First-principles data

## α-cristobalite SiO2(101) with 4.9 single silanols per nm², band of the C-C stretch of CH bonded to two C and Hf (the lower in wavenumber of 2 such; 2 modes per cell) at the reacting site after the step O-Hf(C5H5)2Cl* + H2O → O-Hf(C5H5)2(OH)* + HCl (earlier: HfCp2Cl2 binds at O-H and loses Cl as HCl), 1.6 nm² cell
DFT (PBEsol) results
remark: such values missed their lab check in r2SCAN+rVV10; another conformer than in r2SCAN+rVV10; the product may have lower forms
intensity-weighted centroid of the harmonic frequencies: 1138 1/cm

## clean Si(001)-2×1, band of the scissor of SnH2 bonded to Ge (one mode per cell) at the reacting site after the step SnH4(g) → SnH3* + H* (at neighbouring atoms of two dimers in one row (bare Si and bare Ge)), 2.4 nm² cell
DFT (PBEsol) results
remark: the product may have lower forms
harmonic frequency: 647 1/cm

## clean Ru(0001), band of the skeletal bend at CH bonded to two C and N (mixed with the skeletal bend at N bonded to two C and Ru; rock of CH3 bonded to C; the 3rd highest in wavenumber of 3 such; one mode per cell) at the reacting site after the step SiH3(NiPr2) → SiH3* + NiPr2*, 1.0 nm² cell
rev-vdW-DF2 results
remark: such values missed their lab check in r2SCAN+rVV10; the product may have lower forms
harmonic frequency: 298 1/cm

## (0001)-oriented α-Al₂O₃ with a hydroxylated surface (15.3 bridging OH sites/nm²), band of the O-H stretch of weakly hydrogen-bonded OH bonded to two Al (the lower in wavenumber of 2 such; one mode per cell) at the reacting site before the step O-SiMe3* + ZnEt2 → O-ZnEt* + SiMe3Et (earlier: SiMe3(NMe2) binds at O-H and loses NMe2 as HNMe2), 1.4 nm² cell
rev-vdW-DF2 results
remark: such values missed their lab check in r2SCAN+rVV10
harmonic frequency: 3720 1/cm

## β-Si₃N₄(0001) (NH₂: 6.0 nm⁻², NH: 6.0 nm⁻²), band of the rock of NH2 bonded to Si (one mode per cell) at the reacting site before the step N-H* + N-HfCl3* → (N)2HfCl2* + HCl (earlier: HfCl4 binds at N-H and loses Cl as HCl), 1.5 nm² cell
r2SCAN+rVV10 results
remark: such values missed their lab check in r2SCAN+rVV10; less sure, as it couples to atoms that were held
harmonic frequency: 810 1/cm
ω_harm (D in place of H): 688 1/cm

## hexagonal La2O3 (space group P-3m1), Ge on La's site next to interstitial O, charge -1, C1 but nearly Cs symmetry, local vibrational mode: the highest of 5, mainly a stretch of Ge-O
HSE06 at r2SCAN's lattice results
remark: its lab check passed, but had no case like this; the structure may be metastable in r2SCAN; the structure changed as it relaxed
harmonic vibrational frequency: 786 1/cm

## clean Mo(110), band of the rock of CH2 bonded to C and Ru (mixed with the rock of CH3 bonded to C; C-C stretch of CH3 bonded to C; the higher in wavenumber of 2 such; one mode per cell) at the reacting site after the step Ru(dmbd)(CO)3 → Ru(dmbd)(CO)2* + CO* (dmbd = 2,3-dimethylbutadiene), 1.1 nm² cell
DFT (PBEsol) results
remark: such values missed their lab check in r2SCAN+rVV10; the product may have lower forms
harmonic frequency: 1161 1/cm

## wurtzite gallium mononitride, fluorine-boron pair (Fᵢ–B_Ga), charge -1, C3v symmetry, local vibrational mode: the 4th highest of 7, mostly of atoms other than the defect's F and B
r2SCAN meta-GGA results
remark: may lie within the host's longitudinal optical band
harmonic vibrational frequency: 769 1/cm
ν̃_harm (¹⁴N → ¹⁵N at an N 2.16 Å from the defect F): 761 1/cm

## 3C-carborundum (space group F-43m, cubic), hydrogen-carbon pair (Hᵢ–C_Si), 3C polytype, charge +1, C3v symmetry, local vibrational mode: the 2nd highest of 4, 2-fold degenerate
HSE06 at r2SCAN's lattice results
remark: may lie within the host's longitudinal optical band
harmonic vibrational frequency (90-site supercell, single k-point): 1032 1/cm

## ferroelectric orthorhombic hafnium(IV) oxide, yttrium-nitrogen pair (Y_Hf–N_O), charge +1, at a 3-fold site of O, C1 symmetry, local vibrational mode: the only one, mainly a stretch of O-N
RPBE at r2SCAN's lattice results
remark: its lab check passed, but had no case like this
harmonic vibrational frequency: 1012 1/cm

## zinc-blende indium monophosphide, tin-beryllium pair (Sn_In–Be_In), charge 0, Cs symmetry, local vibrational mode: the highest of 6
PBEsol at r2SCAN's lattice results
harmonic vibrational frequency (64-site supercell, single k-point): 472 1/cm

## AlN(10-10) with 1 ML OH atop surface Al and 1 ML H atop surface N (one per site), band of the bend of NH bonded to three Al (the higher in wavenumber of 2 such; one mode per cell) at the reacting site before the step O-H* + HfCl4 → O-HfCl3* + HCl, 0.9 nm² cell
r2SCAN+rVV10 results
harmonic frequency: 986 1/cm
ω_harm (D in place of H): 762 1/cm

## hafnon (hafnium(IV) silicate), silicon-boron pair (Si_Hf–B_Si), charge -2, Cs symmetry, local vibrational mode: the 3rd highest of 3, in a phonon gap
r2SCAN meta-GGA results
remark: its lab check passed, but had no case like this
harmonic vibrational frequency: 779 1/cm
mode wavenumber in the harmonic approximation (defect B as B-10 rather than B-11): 797 1/cm

## zinc-blende GaAs (space group F-43m), Ga on As's site next to N on As's site, charge 0, Cs symmetry, local vibrational mode: the highest of 3
HSE06 at r2SCAN's lattice results
remark: the ground state's spin is unsure; another spin is lower in r2SCAN
harmonic vibrational frequency (64-site supercell, single k-point): 463 1/cm

## 2H-moly disulfide (space group P6₃/mmc, hexagonal), vacancy-carbon pair (Vac_S–C_S), 2H polytype, at the measured lattice, charge -1, Cs but nearly C3v symmetry, local vibrational mode: the highest of 3
r2SCAN meta-GGA results
harmonic vibrational frequency: 732 1/cm
vibrational frequency in the harmonic approximation with the defect's C labelled as ¹³C rather than ¹²C: 705 1/cm

## Ge(100)-(2×1), with one OH and one H on each dimer, and every OH on the same side of the row, band of the rock of CH3 bonded to N (mixed with the N-C stretch of CH2 bonded to C and N; rock of CH3 bonded to C; the higher in wavenumber of 2 such; 3 modes per cell) at the reacting site after the step O-H* + Hf(NEtMe)4 → O-Hf(NEtMe)3* + HNEtMe, 1.3 nm² cell
DFT (PBEsol) results
remark: the product may have lower forms
intensity-weighted centroid of the harmonic frequencies: 1213 1/cm